Formula & Space group & System & Method & Remark & Result \\
\hline
rock salt ZrN (110) & - & thickness t = 9.7 Å & PW91 & - & electronic density of states near the Fermi level (within about 0.2 eV) 0.357 states/eV per atom \\
RuCoSi$_{2}$ (001) & P2$_{1}$ & thickness t = 9.1 Å & DFT-LDA & - & electronic density of states near the Fermi level (within about 0.2 eV) 0.476 states/eV per atom \\
Ni3Ga4 & C2/m & - & vdW-DF-C09 & - & electronic density of states near the Fermi level (within about 0.2 eV) 0.475 states/eV per atom \\
Li$_{3}$Ga$_{2}$ (0001) & R$\bar{3}$m & thickness t = 13.8 Å & DFT-LDA & - & electronic density of states near the Fermi level (within about 0.2 eV) 0.390 states/eV per atom \\
KFe$_{2}$As$_{2}$ (101) & I4/mmm & thickness t = 3.6 Å & AM05 & - & electronic density of states near the Fermi level (within about 0.2 eV) 0.639 states/eV per atom; near-E$_{F}$ spin polarization -74.33 %; largest on-site spin moment 2.177 Bohr magnetons \\
CuH$_{2}$ (100) & P4$_{2}$/mnm & thickness t = 12.5 Å & MS2 & - & electronic density of states near the Fermi level (within about 0.2 eV) 0.145 states/eV per atom \\
FeCo3 & Pm-3m & (111) surface, 8.0 Å film & vdW-DF-cx & - & electronic density of states near the Fermi level (within about 0.2 eV) 1.062 states/eV per atom; near-E$_{F}$ spin polarization -67.51 %; largest on-site spin moment 2.767 Bohr magnetons \\
GaVGe$_{2}$ (11$\bar{2}$0) & P3m1 & thickness t = 4.1 Å & DFT (PBE) & - & electronic density of states near the Fermi level (within about 0.2 eV) 0.541 states/eV per atom \\
LiPd$_{2}$Sn (110) & Fm$\bar{3}$m & thickness t = 6.7 Å & DFT (PBE) & doubtful & electronic density of states near the Fermi level (within about 0.2 eV) 0.483 states/eV per atom \\
Fe$_{3}$Co (010) & Cmmm & thickness t = 4.0 Å & r2SCAN meta-GGA & - & electronic density of states near the Fermi level (within about 0.2 eV) 0.725 states/eV per atom; near-E$_{F}$ spin polarization -69.03 %; largest on-site spin moment 2.996 Bohr magnetons \\
fluorite-type CoSi$_{2}$ (111) & - & thickness t = 12.3 Å & DFT (PBEsol) & - & electronic density of states near the Fermi level (within about 0.2 eV) 0.519 states/eV per atom \\
bcc Mo (001) & - & thickness t = 11.1 Å & DFT (PBE) & - & electronic density of states near the Fermi level (within about 0.2 eV) 0.997 states/eV per atom \\
ZnFeTe$_{2}$ & P$\bar{3}$m1 & - & DFT (PBE) & - & electronic density of states near the Fermi level (within about 0.2 eV) 0.325 states/eV per atom; mean Fermi speed 4.539 10⁵ m/s \\
MgIn$_{3}$ & I4/mmm & - & r2SCAN meta-GGA & - & electronic density of states near the Fermi level (within about 0.2 eV) 0.386 states/eV per atom; mean Fermi speed 13.06 10⁵ m/s \\
Al$_{3}$Ag (111) & Pm$\bar{3}$m & thickness t = 7.0 Å & DFT (PBEsol) & - & electronic density of states near the Fermi level (within about 0.2 eV) 0.376 states/eV per atom \\
Ni$_{3}$In$_{2}$Bi$_{2}$ (001) & C2/m & thickness t = 10.5 Å & r2SCAN meta-GGA & - & electronic density of states near the Fermi level (within about 0.2 eV) 0.458 states/eV per atom \\
Ta$_{2}$NbSi$_{6}$ (001) & C222 & thickness t = 13.2 Å & DFT (PBE) & - & electronic density of states near the Fermi level (within about 0.2 eV) 0.679 states/eV per atom \\
InAl$_{3}$ (0001) & P6$_{3}$/mmc & thickness t = 12.8 Å & RPBE & - & electronic density of states near the Fermi level (within about 0.2 eV) 0.457 states/eV per atom \\
Ti$_{3}$CN$_{2}$ (010) & Cmmm & thickness t = 12.7 Å & rev-vdW-DF2 & - & electronic density of states near the Fermi level (within about 0.2 eV) 0.370 states/eV per atom \\
MoSiC2 & P3m1 & (11-20) surface, 9.4 Å film & r2SCAN meta-GGA & - & electronic density of states near the Fermi level (within about 0.2 eV) 0.345 states/eV per atom \\
face-centered cubic Au (111) & - & thickness t = 16.5 Å & revPBE+D3(BJ) & - & electronic density of states near the Fermi level (within about 0.2 eV) 0.300 states/eV per atom \\
AgCoAl (110) & I4mm & thickness t = 12.2 Å & DFT (PBEsol) & - & electronic density of states near the Fermi level (within about 0.2 eV) 0.667 states/eV per atom \\
Co (111) & Fm$\bar{3}$m & thickness t = 8.0 Å & DFT (PBEsol) & - & electronic density of states near the Fermi level (within about 0.2 eV) 0.780 states/eV per atom; near-E$_{F}$ spin polarization -61.80 %; largest on-site spin moment 1.670 Bohr magnetons \\
YCl & R-3m & sheet, 1 layer & r²SCAN+rVV10 & - & electronic density of states near the Fermi level (within about 0.2 eV) 1.616 states/eV per atom \\